formula, space group, system, method, remark, result
anatase TiO₂(001) surface hydroxylated with 4.7 singly coordinated (terminal) OH per nm², -, "reaction O-Ti(NEtMe)3* + H2O → O-Ti(NEtMe)2(OH)* + HNEtMe (co-reactant's ligand exchange; following O-H* + Ti(NEtMe)4 → O-Ti(NEtMe)3* + HNEtMe; the grafted Ti is bonded to one O of the surface), 1.28 nm² cell", rev-vdW-DF2//r2SCAN+rVV10, not checked against measurements; the starting surface has a lower form, "binding energy before reaction (negative if bound) -0.29 eV; E(separated products) − E(separated reactants) -0.49 eV; E(adsorbed products) − E(separated reactants), before desorption -0.77 eV; desorption energy of the gaseous product 0.28 eV"
(101) surface of α-cristobalite SiO₂ with 4.9 Q³ silanols per nm², -, "reaction O-As(NMe2)2* + H2O → O-As(NMe2)(OH)* + HNMe2 (co-reactant's ligand exchange; following O-H* + As(NMe2)3 → O-As(NMe2)2* + HNMe2; the grafted As is bonded to one O of the surface), 1.63 nm² cell", r2SCAN+rVV10, -, position of the slab's highest filled level on the vacuum scale prior to the reaction step -5.48 eV; E_LUMO − E_vac of the slab before reaction -1.14 eV; outward dipole moment of the cell at the transition state relative to the unreacted surface 0.07 e Å
perovskite BaZrO₃ with 6 Zr replaced by Hf in a supercell of 8 formula units, -, "one quasi-random cell, stress-free, space group P4/mmm", r2SCAN+rVV10, not checked against measurements, mean barium–ligand distance 2.950 angstrom; shortest Ba bond length 2.945 angstrom; effective coordination number (ECN) of barium 12.0; max. Ba displacement from ideal site 0.01 angstrom; mean hafnium–ligand distance 2.084 angstrom; shortest Hf bond length 2.076 angstrom
"amorphous Si₂₈B₆P₄O₇₅ (BPSG, 3 B : 2 P : 14 Si)", -, "reaction Si-O + HBr → Si-Br + H-O of one molecule with one Si-O bond, at one 1.63 Å bond picked as typical, with the attacked Si bonded to 4 O, and the leaving O to 2 Si at an angle of 141° to the bond", r2SCAN+rVV10, this method missed its lab check on reaction energies; the glass is a bond-switching model, reaction energy relative to the gas-phase molecule and the pristine glass (negative = exothermic) 0.84 eV
"In-Ga-Zn oxide (amorphous, 2:1:2 metal atomic ratio)", -, "O atom (bonded to 1 In and 2 Ga; 2.78 Å from the defect) at an O vacancy holding one H (charge +1; as H on metal; the missing O was bonded to 2 Ga and 1 Zn; nearest metals Ga at 1.7 Å, Zn at 2.1 Å, Ga at 2.8 Å, Zn at 2.9 Å and In at 3.4 Å)", HSE06 on r2SCAN geometries, such values missed their lab check; a learned potential made the glass; includes a lasting rearrangement of the glass, NQCC C_Q for ¹⁷O 6.01 MHz
gaseous GaHMe2, -, name: hydridodimethylgallium, binary-encounter-Bethe (BEB) theory on G0W0 levels//ωB97X-D3(BJ), not checked against measurements, 100 eV total electron ionisation (EI) cross-section 9.88 Å²; 200 eV total electron ionisation (EI) cross-section 7.94 Å²; 500 eV total electron ionisation (EI) cross-section 4.84 Å²; 1000 eV total electron ionisation (EI) cross-section 3.03 Å²
luzonite Ga₀.₇₅Al₀.₂₅As, -, "Re on the Ga site (Re(Ga)), an ordered alloy", DD-RSH-CAM, -, zero-phonon transition energy for electron capture by the q = +1 defect 1.44 eV; lattice relaxation energy for electron capture by the +1 charge state 0.07 eV; PL band maximum ħω_max for radiative capture of a CBM electron in charge state +1 1.37 eV; FWHM at room temperature of the luminescence from electron capture by a centre of charge +1 0.14 eV
reaction NiCp(NO)* → Ni(NO)* + (Cp)* on Al-terminated Ni2Al3(10-11), -, -, rev-vdW-DF2, "this method missed its lab check; it probably has a faster way to split; no saddle, and the path may rise further", "E_max(proposed path) − E(adsorbed reactant) 0.32 eV; Ea,app along the proposed path (gas-phase reactant as reference) -2.92 eV"
clean (0001) surface of ruthenium, -, "Hf atom (bonded to H, 6 C and 2 Cl, and to 3 Ru of the surface) of intact adsorbed HfCp2Cl2, coverage 0.99 per nm²", r2SCAN ΔSCF on r2SCAN+rVV10 geometries, "its lab check passed, but had no case like this; partly dissociated, with a bond stretched by over 18%; its calibration, in a metal, may not carry over; less sure for a transition metal in a compound", "Hf 4f7/2 BE (vs. EF, one-point calibration to experiment) 15.52 eV"
GaAs, -, "pair made of Si on the As site and an As vacancy defect (Si(As)–v(As)), charge -1, spin 1/2, about C1 symmetry, nucleus: Si with 4 Ga at 2.35 to 2.41 Å, part of the defect, 4.6 Å from the atom with the most spin", HSE06, this charge is never the stable one; the isotropic part lacks core polarization, ²⁹Si isotropic hf coupling (Axx + Ayy + Azz)/3 0.25 MHz; ²⁹Si anisotropic HFCC A_aniso (A∥ = A_iso + 2A_aniso) -0.39 MHz
"one Mo adatom at the A step of Zr(0001), the step with a square microfacet", -, -, RPBE, the same calculation in r2SCAN+rVV10 missed its lab check on metal adatoms; the slab's magnetism may be an artefact, "adsorption energy at the step foot, relative to the free atom (negative = bound) -5.058 eV"
InGaZnO₄, No. 10, "pair made of Li on the Zn site and Li on the Zn site (Li(Zn)–Li(Zn)), Ga and Zn ordered in rows, charge -1, spin 1/2, about Cs symmetry, nucleus: Zn with 4 O at 1.96 to 2.03 Å, 4.11 Å from the atom with the most spin, mean of 2 alike", PBEsol on HSE06 geometries, the isotropic part lacks core polarization, isotropic hyperfine coupling constant of ⁶⁷Zn -1.77 MHz; axial component (A∥ − A_iso)/2 of the ⁶⁷Zn hyperfine tensor 0.40 MHz
Si dangling bond (backed by three O) with Sb in place of the Si near the interface of nitrided SiO2 on Si(001), -, 5.9 Å into the amorphous SiO2 from interface 1, HISS, one site in one model; shallow levels aren't counted, stable defect charge state q from VBM to CBM of Si 0.00 e
α-Al₂O₃, -, "pair made of C on the Al site and Zn on the Al site (C(Al)–Zn(Al)), in its lowest form at each charge", HSE06, the supercell may bias an open shell's anisotropy; not checked against measurements, "defect level E(0/-1) − Ev, hydrostatic strain with ΔV/V₀ = -1.5% 5.147 eV; defect level E(0/-1) − Ev, hydrostatic strain with ΔV/V₀ = +1.5% 5.215 eV; (0/-1) charge transition level above the VBM at -2% biaxial strain in the (001) plane 5.004 eV; (0/-1) charge transition level above the VBM at +2% biaxial strain in the (001) plane 5.142 eV; thermodynamic transition level (0/-1) relative to the valence band maximum, uniaxial stress along [100] giving -1% strain, energetically preferred orientation 5.147 eV; thermodynamic transition level (0/-1) relative to the valence band maximum, uniaxial stress along [100] giving +1% strain, energetically preferred orientation 5.182 eV"
one Au atom on an otherwise adsorbate-free monoclinic ZrO₂(1̄11) slab, -, -, transition-state theory on PBEsol with r2SCAN+rVV10's prefactor, the same calculation in r2SCAN+rVV10 missed its lab check on barriers, hopping rate per path in the easiest direction at 25 °C 5.7e+06 s⁻¹; hopping rate per path in the easiest direction at 100 °C 7.4e+07 s⁻¹; hopping rate per path in the easiest direction at 250 °C 1.4e+09 s⁻¹; hopping rate per path in the easiest direction at 400 °C 6.8e+09 s⁻¹
interstitial H at the metastable form of the coincidence interface of C54 TiSi2(001) with N-terminated wurtzite AlN(000-1), -, "one solute atom per 0.79 nm², matched at 4:9 surface cells, rotated by 0.1°, AlN strained by 2.5% and 1.9%, with a the shortest axis and c the longest", r2SCAN, "this method missed its lab check; an idealized interface, with no sites tried inside the AlN; the clean interface may be only metastable; the conductor would break within itself first; the fracture surfaces are metastable", "free-surface minus interface segregation energy per solute atom (Rice-Wang, negative = embrittling), with the solute on the TiSi₂ fracture surface -0.23 eV; W_sep(segregated) − W_sep(clean) per unit area, solute on the TiSi₂ fracture surface -0.05 J/m^2"